We ran optB88-vdW//rev-vdW-DF2 on CHC adsorbed on Ru(0001) precovered with 3.9 O per nm² (1.02 nm² cell) (remark: the same calculation in rev-vdW-DF2 missed its lab check on clean surfaces) and found that its energy of formation from CH4(g) and H2(g) is 2.62 eV and its change in adsorption energy relative to the clean surface (positive = weaker binding) is 0.66 eV.
When F on O's site next to interstitial H in monoclinic HfO2 [P21/c] (charge 0, on the O site with 3 Hf at 2.04 to 2.14 Å) is calculated with r2SCAN meta-GGA (remark: such values missed their lab check), the initial-state O 1s core-level shift ΔEB with respect to the perfect crystal for the atom at 3.2 Å from the defect centre is -0.07 eV, the initial-state O 1s core-level shift ΔEB with respect to the perfect crystal for the atom at 3.4 Å from the defect centre is 0.00 eV, the initial-state O 1s core-level shift ΔEB with respect to the perfect crystal for the atom at 3.6 Å from the defect centre is 0.02 eV, the initial-state O 1s core-level shift ΔEB with respect to the perfect crystal for the atom at 4.1 Å from the defect centre is 0.17 eV, the initial-state O 1s core-level shift ΔEB with respect to the perfect crystal for the atom at 4.4 Å from the defect centre is 0.25 eV and the initial-state O 1s core-level shift ΔEB with respect to the perfect crystal for the atom at 4.5 Å from the defect centre is 0.20 eV.